Computed values

## BiSbTe$_3$, 2D slab
r2SCAN meta-GGA results
conduction band minimum below the vacuum level: 4.14 eV

## trigonal YScO$_3$(11$\bar{2}$0) surface (space group P3m1), 7.1 Å film
DFT (PBE) results
conduction band minimum below the vacuum level: 1.65 eV

## defect stannite ZnGa$_2$S$_4$(101) surface, 18.6 Å film
r2SCAN meta-GGA results
conduction band minimum below the vacuum level: 4.23 eV

## orthorhombic ordered Sn$_{0.25}$Si$_{0.75}$(100) surface (space group Pmn2$_1$), 10.1 Å film, hydrogen-capped
DFT (PBEsol) results
conduction band minimum below the vacuum level: 3.69 eV

## monoclinic ordered GeS$_{0.5}$Se$_{0.5}$(010) surface (space group Cm), 3.8 Å film
RPBE results
conduction band minimum below the vacuum level: 3.77 eV

## MoSe$_2$, 2D slab
DFT-LDA results
conduction band minimum below the vacuum level: 4.16 eV

## orthorhombic SrCu$_2$O$_3$(100) surface (space group Pmmn), 8.0 Å film
r2SCAN meta-GGA results
conduction band minimum below the vacuum level: 4.16 eV

## trigonal Ga$_2$AlP$_2$As(11$\bar{2}$0) surface (space group P3m1), 3.9 Å film
DFT (PBEsol) results
conduction band minimum below the vacuum level: 3.81 eV

## Sb4AsTe4Br, neutral Te vacancy (site 2 of 4) in a sheet, 20-atom cell
DFT (PBE) results
remark: doubtful
conduction band minimum below the vacuum level: 4.96 eV

## SrH$_2$, (111)-oriented film, about 10 Å thick, with Cl for the outermost H
DFT (PBE) results
conduction band minimum below the vacuum level: 4.29 eV

## vacancy-ordered double perovskite Cs$_2$SnI$_6$(111) surface, 13.9 Å film
r2SCAN meta-GGA results
conduction band minimum below the vacuum level: 5.27 eV

## rhombohedral ordered InP$_{0.6}$Sb$_{0.4}$(11$\bar{2}$0) surface (space group R3m), 4.3 Å film
r2SCAN meta-GGA results
conduction band minimum below the vacuum level: 3.60 eV

## rhombohedral InTe (space group R3m), 2D slab, 3 layers
vdW-DF-cx results
remark: doubtful
conduction band minimum below the vacuum level: 4.15 eV

## rhombohedral Be$_2$Cd$_2$HgTe$_5$(11$\bar{2}$0) surface (space group R3m), 4.3 Å film
DFT-LDA results
conduction band minimum below the vacuum level: 3.52 eV

## trigonal ordered GaTe$_{0.5}$Se$_{0.5}$ (space group P3m1), 2D slab, 2 layers
PBE+D3(BJ) results
conduction band minimum below the vacuum level: 3.92 eV

## tetragonal LaAgOS(100) surface (space group P4/nmm), 8.1 Å film
HSE06@PBE results
conduction band minimum below the vacuum level: 2.45 eV

## tetragonal LaSH(100) surface (space group P4/nmm), 4.1 Å film
r2SCAN meta-GGA results
conduction band minimum below the vacuum level: 2.71 eV

## shcherbinaite (V$_2$O$_5$), (010) slab, 17.3 Å film
DFT-LDA results
conduction band minimum below the vacuum level: 6.01 eV
expt.: V2O5 (Pmmn): electron affinity 6.46 eV

## orthorhombic InGa$_2$N$_3$(100) surface (space group Cmc2$_1$), 14.9 Å film
TPSS results
conduction band minimum below the vacuum level: 4.81 eV

## orthorhombic CaCdF$_4$(100) surface (space group Pmmn), 7.8 Å film
DFT (PBE) results
conduction band minimum below the vacuum level: 3.27 eV

## monoclinic ordered SnS$_{1.25}$Se$_{0.75}$ (space group Pm), 2D slab, 2 layers
DFT-LDA results
remark: doubtful
conduction band minimum below the vacuum level: 5.47 eV

## HfZr3Se8 (space group P-3m1), sheet, 3 layers
PBE0@PBE results
conduction band minimum below the vacuum level: 4.55 eV

## zinc-blende SiGe (space group F-43m), (110) surface, 11.8 Å film, hydrogen-capped
optB88-vdW results
conduction band minimum below the vacuum level: 3.53 eV

## trigonal GeSSe (space group P3m1), 2D slab, 3 layers
r2SCAN+D3(BJ) results
remark: doubtful
conduction band minimum below the vacuum level: 6.26 eV